Task: estimate the HSE06 on r²SCAN+rVV10 geometries result for an isolated slab with 5 metal-atom layers built from bulk ferroelectric Pca21 ZrO2 in the (010) orientation (bulk polarization along c, pristine surfaces) (remark: not checked against measurements; it may have no barrier to the lower form; only metastable; the k-mesh can miss a band edge).
Answer: ionization potential (IP) at the face with the higher vacuum level 7.99 eV, IE (lower-E_vac face) 7.93 eV, EA (higher-vacuum-level surface) 3.21 eV, lower-vacuum-level-side electron affinity 3.15 eV and computed band-gap energy (counting any surface states) 4.8 eV

Task: estimate the r²SCAN+rVV10 result for an isolated slab with 8 metal-atom layers built from bulk ferroelectric Pca21 Hf0.5Zr0.5O2 in the (101) orientation (polar c axis, alternating Hf/Zr planes, 3 × (O → NH) per 37 Å² surface cell on each side) (remark: not checked against measurements; it may have no barrier to the lower form; sensitive to the arrangement of H; only metastable; the k-mesh can miss a band edge).
Answer: ionization energy I at the face with positive polarization charge 3.21 eV, ionisation energy I of the surface with negative bound charge 5.04 eV, electron affinity E_vac − EC on the side with positive bound polarization charge 1.27 eV, electron affinity E_vac − EC on the side with negative bound polarization charge 3.10 eV and computed band-gap energy (counting any surface states) 1.9 eV

Task: estimate the r²SCAN+rVV10 result for a free-standing (011) film of 8 cation layers cut from polar orthorhombic (Pca21) HfO2 (polar axis c, at +3% biaxial strain, with 1 × (OH⁻ added on the positive face and H⁺ added on the negative face) per 39 Å² cell) (remark: not checked against measurements; sensitive to the arrangement of H; the k-mesh can miss a band edge).
Answer: ionization energy I at the face with positive polarization charge 7.00 eV, ionisation energy I of the surface with negative bound charge 5.20 eV, electron affinity E_vac − EC on the side with positive bound polarization charge 3.32 eV, electron affinity E_vac − EC on the side with negative bound polarization charge 1.52 eV and computed band-gap energy (counting any surface states) 3.7 eV

Task: estimate the one-shot HSE06 on r²SCAN+rVV10 orbitals and geometries result for a free-standing (-111) film of 6 cation layers cut from monoclinic (P21/c) Hf0.5Zr0.5O2 (Hf and Zr in alternate planes, bare, doped with 1 Ti for Hf per 44 Å² cell, dopants in the middle layers) (remark: not checked against measurements; the k-mesh can miss a band edge).
Answer: ionization potential (IP) at the face with the higher vacuum level 7.63 eV, IE (lower-E_vac face) 7.54 eV, EA (higher-vacuum-level surface) 2.85 eV, lower-vacuum-level-side electron affinity 2.76 eV and computed band-gap energy (counting any surface states) 4.8 eV